DFT results

Formula & Symmetry & Case & Method & Remark & Result \\
\hline
W3Se2Te4 & P-6m2 & ε_[0001] = -2.4%, uniaxial & r2SCAN+rVV10 & - & V/N 24.2 Å³ per atom \\
BSi2Bi & I-42d & - & HSE & - & mean density of states in a window of roughly ±0.2 eV centred on E_F 0.062 states/eV per atom \\
Na2PbSb2 & Ibam & - & HISS & - & V/N 35.3 Å³ per atom \\
TiCuAl2 & I-4m2 & - & HSE & - & ΔH_f -0.20 eV atom⁻¹ \\
Nb4VGe & Amm2 & - & PET-MAD-S 1.6 (machine-learned potential) & - & ΔH_f -0.17 eV atom⁻¹ \\
CdHgZn2S4 & P3m1 & - & GGA-PBEsol & - & lowest zone-center optical phonon frequency (negative if imaginary) 25.64 1/cm \\
ordered CaS0.5Se0.5 & R-3m & ε_[0001] = -0.75%, uniaxial & LDA & - & strain energy 0.321 meV atom⁻¹; uniaxial stress (+ tensile, − compressive) -0.608 GPa \\
B1 YN & - & ε_[001] = +1.5%, uniaxial & optB88-vdW & without LO-TO splitting & ω_max(Γ) 212 1/cm \\
BeZnTe2 & I-42d & - & LDA & - & V/N 24.2 Å³ per atom \\
NbW2Ir3 & P4/mmm & - & WC & - & mean density of states in a window of roughly ±0.2 eV centred on E_F 0.620 states/eV per atom \\
LaCo2Si2 & Fmmm & - & r²SCAN & - & mean density of states in a window of roughly ±0.4 eV centred on E_F 0.676 states/eV per atom; maximum zone-centre vibrational frequency of the computational cell 383.8 1/cm \\
ordered Sn0.4Si0.2Ge0.4 & R3m & 6 GPa & GGA-PBEsol & - & mean density of states in a window of roughly ±0.2 eV centred on E_F 0.127 states/eV per atom \\